Task: estimate the HSE06-D3(BJ)//r2SCAN+rVV10 result for the reaction [C2H5O]* + Hf(NMe2)4 → NMe2* + [C2H5O]Hf(NMe2)3 (Hf(NMe2)4 = tetrakis(dimethylamido)hafnium) at a full inhibitor layer of ethanol (bound by EtOH + OH* → C2H5O* + H2O; 5.9 per nm²), less one molecule per cell, on non-crystalline HfO₂ with 6.7 surface OH groups per square nanometer (surface cell area 1.19 nm²) (remark: not checked against measurements; a higher saddle may lie on the way; an unconfirmed saddle; one patch of a glass that a learned potential made).
Answer: apparent barrier (transition state vs. separated reactants) 1.24 eV and activation energy from the adsorbed state 2.18 eV

Task: estimate the r2SCAN with HSE06 band edges + a polaron self-interaction correction result for a Zr_{Ge} center in α-quartz germanium oxide in P3₁21, No. 152 (remark: less sure for a partly filled d or f shell; the host's gap may be too narrow).
Answer: donor level (+1/0) above E_v 1.10 eV and donor level (+1/0) below E_c 4.38 eV

Q: What does r2SCAN give for an O atom (bonded to 2 In, 1 Ga and 1 Zn; 3.11 Å from the defect) at interstitial H (charge -1; as H on metal; nearest metals In at 1.7 Å, Ga at 2.9 Å, In at 2.9 Å, Ga at 3.4 Å and Ga at 3.5 Å) in amorphous InGaZnO4 of low density (5.53 g/cm³) (remark: such values missed their lab check; a learned potential made the glass; usually not the lowest form at this charge; includes a lasting rearrangement of the glass)?
A: The ¹⁷O QCC (C_Q) is -3.67 MHz and the η_Q is 0.08.

Task: estimate the transition-state theory on PBE0-D3(BJ) result for the gas-phase reaction Ti(C5Me5)(OMe)3 + HF → TiF(OMe)3 + C5Me5H (remark: not checked against measurements; the barrier from the reactants' complex may be much higher).
Answer: log10(k_obs/s⁻¹) under pseudo-first-order conditions, 100 Pa co-reactant, 200 °C -5.2, log10(k_obs/s⁻¹) under pseudo-first-order conditions, 100 Pa co-reactant, 300 °C -3.9 and log10(k_obs/s⁻¹) under pseudo-first-order conditions, 100 Pa co-reactant, 400 °C -2.9

Q: What does r2SCAN give for P bound to the Si vacancy in titanium disilicide in Fddd, No. 70 (remark: not checked against measurements; a lower, broken-up form of the interstitial isn't counted)?
A: The log10 of the vacancy-to-host-atom ratio at which half of the phosphorus is trapped at 100 °C is -69.4, the log10 of the vacancy-to-host-atom ratio at which half of the phosphorus is trapped at 400 °C is -38.3 and the log10 of the vacancy-to-host-atom ratio at which half of the phosphorus is trapped at 800 °C is -23.8.

Task: estimate the r2SCAN+rVV10 result for MoO2Cl2 adsorbed on bare Mo(110) (coverage 0.89 per nm², intact) (remark: partly dissociated, with a bond stretched by over 18%; at best metastable, as a reacted form is lower in r2SCAN+rVV10).
Answer: d_min(Cl_ads-Mo_surf) 2.52 Å, shortest Mo(ads)–Mo(surf) bond 2.39 Å, d_min(O_ads-Mo_surf) 1.91 Å, largest Δd(Mo-Cl) on adsorption 0.599 Å and largest Δd(Mo-O) on adsorption 0.393 Å

Task: estimate the r2SCAN result for O at the (11-24)[1-100] symmetric tilt grain boundary in hcp Ru (substituting for Ru 0.8 Å from the boundary plane, one solute atom per 0.65 nm²) (remark: this method missed its lab check; the solute relaxes over 1 Å off that site).
Answer: solute segregation energy, referenced to an interstitial site in bulk Ru (negative values favour segregation) -1.42 eV

Q: What does r2SCAN ΔSCF on r2SCAN+rVV10 geometries give for a Ru atom (in a molecule with no bond to the surface; bonded to 10 C) of intact adsorbed RuCp2 on non-crystalline SiO₂ carrying 4.1 OH per nm² of surface (coverage = 0.69/nm2) (remark: not checked against measurements; one small patch, and a learned potential made the glass; the surface is metastable, as it has a lower form; less sure for a transition metal in a compound)?
A: The core-level Ru 3d5/2 binding-energy shift (relative to Ru bonded to 10 C in gaseous RuCp2) is 0.27 eV, the initial-state part of the Ru 3d5/2 shift (relative to Ru bonded to 10 C in gaseous RuCp2) is 0.99 eV and the final-state (screening) part of the Ru 3d5/2 shift (relative to Ru bonded to 10 C in gaseous RuCp2) is -0.72 eV.

Q: What does HSE06 give for Pca2_1 HfO₂:La with 6.25% La on the cation sublattice and 1.56% compensating plus 1.56% uncompensated V_O on the O sublattice (zero stress, single Hf₃₀La₂O₆₂ SQS, single domain, axis 1 ∥ long axis, axis 3 ∥ P (fluorite reference)) (remark: not checked against measurements)?
A: The piezoelectric tensor element e33 is -1.44 C/m2, the piezoelectric tensor element e31 is -1.94 C/m2, the piezoelectric tensor element e32 is -1.53 C/m2, the piezoelectric tensor element e15 is -0.38 C/m2 and the piezoelectric tensor element e24 is 0.46 C/m2.

Task: estimate the a mean-field microkinetic model on rev-vdW-DF2 (worse than guessing on published processes) result for thermal AB-cycle ALD of NbSi₂ (A = NbCl₅, B = Si₂H₆) on Si-terminated NbSi₂(101̄2) (doses: 10 Pa for 2 s then 100 Pa for 10 s, with 5 s purges) (remark: this model missed its lab check; some by-products' volatility is assumed; whether it grows is reversed if a metal atom can join or leave the film with one halogen; saturation is unsure, as dense layers rebuild the surface; no growth of NbSi2; that may be false, as this functional puts deposition too far uphill; the outcome rests on a by-product's vapour pressure, which is very unsure).
Answer: net per-cycle Nb growth at 100 °C 0.00 atoms/nm² and net per-cycle Si growth at 100 °C 0.00 atoms/nm²

Task: estimate the RPBE//r2SCAN+rVV10 result for the reaction AsH3(g) → AsH2* + H* (dissociative adsorption) at the two atoms of one dimer (bare Si and bare Si) on clean Si₀.₂₅Ge₀.₇₅(001)-(2×1) (2.51 nm² supercell) (remark: r2SCAN+rVV10 missed its lab check on barriers; one random arrangement of the alloy).
Answer: activation barrier relative to the adsorbed state 0.56 eV, apparent activation energy (TS relative to the separated reactants) 0.18 eV and reverse activation energy 1.97 eV

Q: What does r2SCAN give for substitutional Ni on the Si site at the 30° Shockley partial dislocation in elemental silicon in Fd3̄m, No. 227 (Burgers vector 1/6⟨112⟩, line along ⟨110⟩, glide plane (111), core structure: glide set, with its core atoms paired along the line, one defect per 15.4 Å of line) (remark: this method missed its lab check)?
A: The binding energy to the dislocation (positive = attractive) for a mid-gap Fermi level, charge state 0 at the core and -1 in the bulk is 1.05 eV, the dislocation binding energy of the defect with charge 0, positive if attractive is 1.01 eV and the dislocation binding energy of the defect with charge -1, positive if attractive is 1.04 eV.